DFT results

| Compound | Space group | Functional | Result |
|---|---|---|---|
| Pb2CuBr5 | C2/c | r²SCAN+rVV10 | 6s orbital population per Pb atom (occupied states) 2.0; VBM-referenced center of mass of the occupied Pb 6s partial DOS -7.89 eV; 6p orbital population per Pb atom (occupied states) 1.4; 3d orbital population per Cu atom (occupied states) 9.8; VBM-referenced center of mass of the occupied Cu 3d partial DOS -0.67 eV; 4p orbital population per Br atom (occupied states) 5.4 |
| intermetallic Rh₂Cu | P-3m1 | DFT-r2SCAN | 4d orbital population per Rh atom (occupied states) 8.2; rhodium 4d band centre (filled states only, Fermi level at zero) -3.00 eV; 3d orbital population per Cu atom (occupied states) 9.7; copper 3d band centre (filled states only, Fermi level at zero) -2.67 eV |
| AgMoAsO₆ | P-31c | DFT-r2SCAN | 4p orbital population per As atom (occupied states) 1.1; VBM-referenced center of mass of the occupied As 4p partial DOS -6.86 eV; 2p orbital population per O atom (occupied states) 4.8; VBM-referenced center of mass of the occupied O 2p partial DOS -4.05 eV |
| In₃TeSe₃ | R-3 | r²SCAN+rVV10 | 5s orbital population per In atom (occupied states) 1.2; indium 5s band centre (filled states only, Fermi level at zero) -6.10 eV; 5p orbital population per In atom (occupied states) 1.6; 5s orbital population per Te atom (occupied states) 1.7; tellurium 5s band centre (filled states only, Fermi level at zero) -11.77 eV; 5p orbital population per Te atom (occupied states) 4.2 |
| thallium indium fluoride Tl₃InF₆ | Fm-3m | DFT-r2SCAN | 6s orbital population per Tl atom (occupied states) 1.8; VBM-referenced center of mass of the occupied Tl 6s partial DOS -3.39 eV; 6p orbital population per Tl atom (occupied states) 0.4; VBM-referenced center of mass of the occupied Tl 6p partial DOS -3.79 eV; 5s orbital population per In atom (occupied states) 0.4; VBM-referenced center of mass of the occupied In 5s partial DOS -5.89 eV |
| La6AuSn2 | P-62m | DFT-r2SCAN | 5d orbital population per La atom (occupied states) 2.2; lanthanum 5d band centre (filled states only, Fermi level at zero) -1.32 eV; 4f orbital population per La atom (occupied states) 0.1; lanthanum 4f band centre (filled states only, Fermi level at zero) -1.02 eV; 5d orbital population per Au atom (occupied states) 9.4; gold 5d band centre (filled states only, Fermi level at zero) -4.89 eV |
| intermetallic Sr₂CuAl₇ | P-4m2 | DFT-r2SCAN | 3d orbital population per Cu atom (occupied states) 9.7; copper 3d band centre (filled states only, Fermi level at zero) -3.04 eV; 3p orbital population per Al atom (occupied states) 2.5; aluminum 3p band centre (filled states only, Fermi level at zero) -2.81 eV |
| intermetallic Sc₂Pt₂Zn | Immm | DFT-r2SCAN | 3d orbital population per Sc atom (occupied states) 1.8; scandium 3d band centre (filled states only, Fermi level at zero) -2.55 eV; 5d orbital population per Pt atom (occupied states) 9.0; platinum 5d band centre (filled states only, Fermi level at zero) -3.98 eV; 3d orbital population per Zn atom (occupied states) 10; zinc 3d band centre (filled states only, Fermi level at zero) -7.48 eV |
| Sr2RhIr3As4 | P-4m2 | DFT-r2SCAN | 4d orbital population per Rh atom (occupied states) 8.3; rhodium 4d band centre (filled states only, Fermi level at zero) -2.76 eV; 5d orbital population per Ir atom (occupied states) 8.1; iridium 5d band centre (filled states only, Fermi level at zero) -3.07 eV; 4s orbital population per As atom (occupied states) 1.6; arsenic 4s band centre (filled states only, Fermi level at zero) -12.09 eV |
| intermetallic V₇W₆ | R-3m | DFT-r2SCAN | 3d orbital population per V atom (occupied states) 4.0; vanadium 3d band centre (filled states only, Fermi level at zero) -1.84 eV; 5d orbital population per W atom (occupied states) 4.9; tungsten 5d band centre (filled states only, Fermi level at zero) -2.49 eV |
| ScHf2TaCo8 | R3m | DFT-r2SCAN | 3d orbital population per Sc atom (occupied states) 2.0; scandium 3d band centre (filled states only, Fermi level at zero) -2.47 eV; 5d orbital population per Hf atom (occupied states) 3.2; hafnium 5d band centre (filled states only, Fermi level at zero) -2.82 eV; 5d orbital population per Ta atom (occupied states) 4.1; tantalum 5d band centre (filled states only, Fermi level at zero) -2.73 eV |
| intermetallic Rh₅IrZn₆ | Cmmm | DFT-r2SCAN | 4d orbital population per Rh atom (occupied states) 8.7; rhodium 4d band centre (filled states only, Fermi level at zero) -1.92 eV; 5d orbital population per Ir atom (occupied states) 8.5; iridium 5d band centre (filled states only, Fermi level at zero) -2.18 eV; 3d orbital population per Zn atom (occupied states) 10; zinc 3d band centre (filled states only, Fermi level at zero) -6.70 eV |
| silver gallium telluride Ag₅GaTe₆ | C2/m | r²SCAN+rVV10 | 4d orbital population per Ag atom (occupied states) 9.8; silver 4d band centre (filled states only, Fermi level at zero) -4.54 eV; 4s orbital population per Ga atom (occupied states) 1.3; gallium 4s band centre (filled states only, Fermi level at zero) -6.41 eV; 4p orbital population per Ga atom (occupied states) 1.9; 5s orbital population per Te atom (occupied states) 1.8 |
| C₂I₂F₄ | P2₁/c | r²SCAN+rVV10 | 2p orbital population per C atom (occupied states) 1.7; VBM-referenced center of mass of the occupied C 2p partial DOS -7.21 eV; 5p orbital population per I atom (occupied states) 4.9; VBM-referenced center of mass of the occupied I 5p partial DOS -0.85 eV; 2p orbital population per F atom (occupied states) 5.2; VBM-referenced center of mass of the occupied F 2p partial DOS -5.94 eV |
| titanium cobalt arsenide TiCoAs | Pnma | DFT-r2SCAN | 4p orbital population per As atom (occupied states) 3.8; arsenic 4p band centre (filled states only, Fermi level at zero) -5.06 eV |
| Tutton salt K₂Ni(SO₄)₂·6H₂O | - | r²SCAN+U | 3p orbital population per K atom (occupied states) 6.0; VBM-referenced center of mass of the occupied K 3p partial DOS -11.25 eV; 3d orbital population per Ni atom (occupied states) 8.2; VBM-referenced center of mass of the occupied Ni 3d partial DOS -1.82 eV; 1s orbital population per H atom (occupied states) 0.4; VBM-referenced center of mass of the occupied H 1s partial DOS -7.13 eV |
| TlHCl4 | C2/c | r²SCAN+rVV10 | 6s orbital population per Tl atom (occupied states) 1.0; VBM-referenced center of mass of the occupied Tl 6s partial DOS -5.47 eV; 6p orbital population per Tl atom (occupied states) 1.3; 1s orbital population per H atom (occupied states) 0.5; VBM-referenced center of mass of the occupied H 1s partial DOS -4.71 eV; 3p orbital population per Cl atom (occupied states) 5.3 |
| intermetallic Ni₈Rh₆Zn | P-1 | DFT-r2SCAN | 3d orbital population per Ni atom (occupied states) 8.7; nickel 3d band centre (filled states only, Fermi level at zero) -2.20 eV; 4d orbital population per Rh atom (occupied states) 8.4; rhodium 4d band centre (filled states only, Fermi level at zero) -2.98 eV; 3d orbital population per Zn atom (occupied states) 10; zinc 3d band centre (filled states only, Fermi level at zero) -7.30 eV |
| tantalum niobium telluride TaNb₃Te₈ | P-6m2 | r²SCAN+rVV10 | 5d orbital population per Ta atom (occupied states) 4.1; tantalum 5d band centre (filled states only, Fermi level at zero) -2.44 eV; 4d orbital population per Nb atom (occupied states) 4.3; niobium 4d band centre (filled states only, Fermi level at zero) -2.36 eV; 5s orbital population per Te atom (occupied states) 1.8; tellurium 5s band centre (filled states only, Fermi level at zero) -11.20 eV |
| zinc indium selenide ZnIn₂Se₄ | I-4 | r²SCAN+rVV10 | 3d orbital population per Zn atom (occupied states) 10; VBM-referenced center of mass of the occupied Zn 3d partial DOS -6.31 eV; 5s orbital population per In atom (occupied states) 1.0; VBM-referenced center of mass of the occupied In 5s partial DOS -5.88 eV; 5p orbital population per In atom (occupied states) 1.6; 4p orbital population per Se atom (occupied states) 4.7 |
| tantalum gallium boride Ta₂GaB | P6₃/mmc | DFT-r2SCAN | 5d orbital population per Ta atom (occupied states) 3.9; tantalum 5d band centre (filled states only, Fermi level at zero) -2.85 eV; 4s orbital population per Ga atom (occupied states) 1.2; gallium 4s band centre (filled states only, Fermi level at zero) -6.34 eV; 4p orbital population per Ga atom (occupied states) 2.2; gallium 4p band centre (filled states only, Fermi level at zero) -2.93 eV |
| TiSnO3 | I4/m | r²SCAN+rVV10 | 2p orbital population per O atom (occupied states) 4.9; VBM-referenced center of mass of the occupied O 2p partial DOS -3.87 eV |
| intermetallic SrScGa | P4/nmm | DFT-r2SCAN | 3d orbital population per Sc atom (occupied states) 1.8; scandium 3d band centre (filled states only, Fermi level at zero) -1.34 eV; 4s orbital population per Ga atom (occupied states) 1.4; gallium 4s band centre (filled states only, Fermi level at zero) -6.16 eV; 4p orbital population per Ga atom (occupied states) 2.8; gallium 4p band centre (filled states only, Fermi level at zero) -1.69 eV |
| intermetallic Ta₃Cu | Cmmm | DFT-r2SCAN | 5d orbital population per Ta atom (occupied states) 4.1; tantalum 5d band centre (filled states only, Fermi level at zero) -1.94 eV; 3d orbital population per Cu atom (occupied states) 9.6; copper 3d band centre (filled states only, Fermi level at zero) -3.51 eV |